Simulation summary

Formula & Space group & Case & Theory & Remark & Result \\
\hline
Ti2SnN & - & (11-20) film, about 8 Å thick (on the ordered crystal's own axes), with Pb for the outermost Sn & SOGGA & - & density of states within about 0.2 eV of the Fermi level 0.649 states/eV per atom \\
Na$_3$LiWO$_5$ & #2 & (001) face, 14.1 Å thin film & N12-SX & - & calculated band gap 4.70 eV \\
Cs5F4Cl & C2/m & (110) surface, 8.1 Å film & DFT-LDA & - & calculated smallest direct gap 4.045 eV \\
triclinic ordered In0.25Al0.25Ga0.5P0.5Sb0.5 & P1, No. 1 & - & MS2 & doubtful: it includes the strain energy of another functional's geometry & energy of mixing from InGa3P2Sb2 and InAl3P2Sb2 in the C2 structure 0.455 meV/atom \\
In5CN4 & I4/m & - & PET-OMAD-S (machine-learned potential) & - & formation energy 0.44 eV per atom \\
CaRh$_2$B$_2$ & #70 & - & r²SCAN & - & density of states within about 0.4 eV of the Fermi level 0.209 states/eV per atom \\
Sb6TeSe3 & Pm & - & r²SCAN & - & mean distance from Te to its 6 nearest neighbours 3.258 Å; mean distance from Se to its 6 nearest neighbours 3.164 Å \\
Sr$_2$Pd & #140 & (100) face, 7.4 Å thin film & r²SCAN & - & work function 2.51 eV \\
BaMgGe & #198 & - & GGA-PBEsol & - & electron effective mass 0.25 electron masses \\
SnSeTe & C2/m & - & HSE & - & calculated band gap 0.00 eV \\
CdZn$_5$S$_2$Se$_4$ & #1 & - & DD-RSH-CAM & - & calculated widest gap near the Fermi level 2.812 eV; calculated gap between filled and empty levels 2.812 eV \\
FeNi$_2$ & #139 & (110) face, 8.7 Å thin film & DFT-LDA & - & density of states within about 0.2 eV of the Fermi level 1.110 states/eV per atom; spin polarisation near the Fermi level -52.89 %; largest spin moment on one atom 2.883 μB \\